Simulation summary

When Pb3Ge4S3Se4 (R3m) is calculated with BEEF-vdW, the electron effective mass is 0.30 electron masses.

When Li₂TlBiO₄ (#121) is calculated with DFT (PBEsol), the electron effective mass is 0.85 electron masses.

When RbIrTe₂ (#164) is calculated with DFT (PBEsol), the electron effective mass is 0.28 electron masses.

We ran TASK on RaAs₂O₆ (#162) and found that its electron effective mass is 0.54 electron masses.

We ran DFT (r2SCAN) on LaInS₂ (#160) and found that its electron effective mass is 1.48 electron masses.

We ran PBEsol+D3(BJ)-ATM+SOC on IrSF (P3m1) and found that its electron effective mass is 1.02 electron masses.

When ordered Cd₀.₅Mg₀.₅S₀.₇₅Se₀.₂₅ (#25) is calculated with DFT (r2SCAN), the electron effective mass is 0.21 electron masses.

When Ba₂CuAgCd₂S₅ (#8) is calculated with HISS, the electron effective mass is 0.27 electron masses.

We ran r2SCAN+D3(BJ)-ATM on FrTl₂NbSe₄ (#121) (remark: doubtful) and found that its electron effective mass is 1.10 electron masses.

When Cu₂HgSiSe₄ (#121) is calculated with hybrid DFT (HSE06), the electron effective mass is 0.11 electron masses.

When ordered Al₀.₂₅Ga₀.₇₅Se₂ (#1) is calculated with HSE06+D3(BJ), the electron effective mass is 0.31 electron masses.

We ran DFT (PBEsol) on Cd₃Sn₃Se₅Te (#156) and found that its electron effective mass is 0.71 electron masses.

When ordered MgSi₁.₅Ge₀.₅O₅ (#2) is calculated with DFT (PBEsol), the electron effective mass is 0.42 electron masses.

We ran HSE06+D3(BJ) on Sb₂O₂Se (#11) and found that its electron effective mass is 0.59 electron masses.

We ran M11-L on CsBiF₄ (#123) and found that its electron effective mass is 0.59 electron masses.

We ran r2SCAN+rVV10 on MgCr₂SnO₆ (#146) and found that its electron effective mass is 1.65 electron masses.